{"compound": "K2PbSn2Se4", "space_group": "C2/m", "method": "GW (G₀W₀@r2SCAN)", "calculated widest gap near the Fermi level [eV]": 1.277, "calculated gap between filled and empty levels [eV]": 1.277}
{"compound": "YCu2O4", "space_group": "I4_1/a", "system": "Lu_Y defect, 1 in every 4 substituted", "method": "SevenNet-0 (machine-learned potential)", "substitution energy [eV]": -0.2}
{"compound": "tetragonal sodium tetrahydroaluminate", "system": "(101) facet, film 13.5 angstroms in thickness", "method": "HISS", "ionization energy [eV]": 6.9}
{"compound": "Nb8Au", "space_group": "I4/mmm", "system": "(100) surface, 4.8 Å film", "method": "SOGGA", "density of states within about 0.2 eV of the Fermi level [states/eV per atom]": 0.940}
{"compound": "SrAgBi", "space_group": "P4/nmm", "system": "(001) facet, film 22.5 angstroms in thickness", "method": "TASK", "electron affinity [eV]": 1.5}
{"compound": "W2SeTe3", "space_group": "P2/m", "system": "sheet, 2 layers", "method": "DFT (LDA)", "ionization energy [eV]": 4.8}
{"compound": "CrAu12In3", "space_group": "P4/mmm", "system": "Cd substituting for In (site 1 of 2), 1 in 6", "method": "DFT-r2SCAN", "substitution energy [eV]": -0.1}
{"compound": "HfTiSiGeO8", "space_group": "Imm2", "method": "DFT-r2SCAN", "formation energy [eV per atom]": -2.9}
{"compound": "V3GaC2", "space_group": "P6_3/mmc", "system": "Vac_V^{0} defect (6-fold site), calculated in a cell of 48 atoms", "method": "optB86b-vdW", "density of states within about 0.4 eV of the Fermi level [states/eV per atom]": 0.551}
{"compound": "CaAu4Cd2", "space_group": "I4/mmm", "system": "(100) facet, film 10.6 angstroms in thickness", "method": "DFT-r2SCAN", "remark": "doubtful", "density of states within about 0.2 eV of the Fermi level [states/eV per atom]": 0.370}
{"compound": "Ba2ScPbO6", "space_group": "Fm-3m", "method": "vdW-DF2", "remark": "doubtful: the average over energy may be far from the value at the Fermi level itself, and can even change the other way", "density of states within about 0.4 eV of the Fermi level [states/eV per atom]": 0.775}
{"compound": "Na4NpO5", "space_group": "I4/m", "method": "MACE-MPA-0 (machine-learned potential)", "elastic constant C44 [GPa]": 41.82, "Poisson's ratio (Hill average)": 0.248, "longitudinal speed of sound in a polycrystal [km/s]": 4.137, "transverse speed of sound in a polycrystal [km/s]": 2.394, "elastic Debye temperature [K]": 329.6}